With r²SCAN molecular dynamics, we obtain for the recoil ejection of SiCl from the surface of a-Si₃N₄ with NH₂ and NH (reconstructed) + 0.9 HCl nm⁻² (kick along the outward normal to the group SiCl as a whole, which has 3 Si-N bonds to the surface and whose Si lies 2.31 Å below the highest atom, 1.16 nm² cell at 0 K, one trajectory after a recoil of 31.97 eV) (remark: a learned potential made the glass) a polar angle of the outgoing velocity as the Si comes free of 25 deg, an in-plane kinetic energy of Si on leaving the surface of 0.37 eV, a kinetic energy of the substrate when Si clears the surface of 1.86 eV and a max atomic displacement (slab atoms, at the time of Si escape) of 1.05 Å. Calculations on the recoil ejection of Zn from the surface of rearranged form of amorphous InGaZnO4 with OH, then modified (OH replaced by Cl: 3.4 per nm²) (kick along the outward normal to the Zn atom, which has 3 Zn-O and 1 Zn-Cl bonds to the surface and lies 1.79 Å below the highest atom, 1.16 nm² cell at 0 K, one trajectory after a recoil of 14.59 eV) with r²SCAN molecular dynamics (remark: a learned potential made the glass) yield a polar ejection angle θ of ZnO at the moment of escape of 36 deg, an E_trans,∥(ZnO) on clearing the surface of 0.62 eV, a kinetic energy of the ZnO group about its centre of mass as it comes free of 0.07 eV, a substrate kinetic energy as ZnO escapes from the surface of 2.13 eV and a Δr_max of the slab atoms as the ejected ZnO comes clear of 1.28 Å.